formula; symmetry; system; method; result
MnFe6Ni7; P4/mmm; -; MEAM (force field); "shear modulus (Hill average) 69.63 GPa; Young's modulus (Hill average) 184.6 GPa; elastic constant C11 325.5 GPa; elastic constant C12 87.87 GPa; elastic constant C13 113.0 GPa; elastic constant C33 311.8 GPa"
ZnSiSe; P3m1; -; PET-MAD-S 1.6 (machine-learned potential); "shear modulus (Hill average) 35.28 GPa; Young's modulus (Hill average) 89.74 GPa; elastic constant C11 113.9 GPa; elastic constant C12 35.79 GPa; elastic constant C13 42.17 GPa; elastic constant C33 123.2 GPa"
Sn3Fe3V2; Pmmm; -; SevenNet-0 (machine-learned potential); "shear modulus (Hill average) 29.88 GPa; Young's modulus (Hill average) 83.07 GPa; Poisson's ratio (Hill average) 0.390; longitudinal speed of sound in a polycrystal 4.419 km/s; transverse speed of sound in a polycrystal 1.877 km/s; elastic Debye temperature 254.4 K"
Cu2CaGeS4; I-42m; -; MACE-MPA-0 (machine-learned potential); "shear modulus (Hill average) 14.68 GPa; Young's modulus (Hill average) 40.51 GPa; elastic constant C11 96.15 GPa; elastic constant C12 60.12 GPa; elastic constant C13 49.82 GPa; elastic constant C33 50.01 GPa"
SrCaCo8Sn4; I422; -; SevenNet-0 (machine-learned potential); "shear modulus (Hill average) 19.99 GPa; Young's modulus (Hill average) 55.45 GPa; elastic constant C11 110.0 GPa; elastic constant C12 67.60 GPa; elastic constant C13 61.80 GPa; elastic constant C33 133.2 GPa"
Hf3Sc5O8; R-3m; -; SevenNet-l3i5 (machine-learned potential); "shear modulus (Hill average) 46.70 GPa; Young's modulus (Hill average) 127.9 GPa; elastic constant C11 224.9 GPa; elastic constant C12 128.0 GPa; elastic constant C13 144.0 GPa; elastic constant C33 194.3 GPa"
ordered Cd2SnSe0.5Te2.5; P3m1; -; MACE-MPA-0 (machine-learned potential); "shear modulus (Hill average) 16.95 GPa; Young's modulus (Hill average) 45.04 GPa; elastic constant C11 66.48 GPa; elastic constant C12 33.80 GPa; elastic constant C13 32.63 GPa; elastic constant C33 63.41 GPa"
ordered In1.5Ga2.5C3; Pm; -; PET-MAD-S 1.6 (machine-learned potential); "shear modulus (Hill average) 55.48 GPa; Young's modulus (Hill average) 142.3 GPa; Poisson's ratio (Hill average) 0.283; longitudinal speed of sound in a polycrystal 5.412 km/s; transverse speed of sound in a polycrystal 2.978 km/s; elastic Debye temperature 405.2 K"
ordered GaP0.25As0.25Sb0.5; Amm2; at 1 GPa; DFT (r2SCAN); "shear modulus (Hill average) 42.33 GPa; Young's modulus (Hill average) 105.3 GPa; Poisson's ratio (Hill average) 0.244; longitudinal speed of sound in a polycrystal 4.860 km/s; transverse speed of sound in a polycrystal 2.829 km/s"
Ru4InCo; Pm; -; MACE-MPA-0 (machine-learned potential); "shear modulus (Hill average) 97.40 GPa; Young's modulus (Hill average) 254.4 GPa; Poisson's ratio (Hill average) 0.306; longitudinal speed of sound in a polycrystal 5.609 km/s; transverse speed of sound in a polycrystal 2.967 km/s; elastic Debye temperature 405.3 K"
Co5Pd3; Pmm2; -; PET-OMat-S (machine-learned potential); "shear modulus (Hill average) 69.85 GPa; Young's modulus (Hill average) 181.9 GPa; Poisson's ratio (Hill average) 0.302; longitudinal speed of sound in a polycrystal 4.959 km/s; transverse speed of sound in a polycrystal 2.639 km/s; elastic Debye temperature 376.2 K"
BiZnSrSb; I4/mmm; -; DFT (r2SCAN); "shear modulus (Hill average) 22.04 GPa; Young's modulus (Hill average) 55.81 GPa; elastic constant C11 80.81 GPa; elastic constant C12 40.75 GPa; elastic constant C13 20.61 GPa; elastic constant C33 50.44 GPa"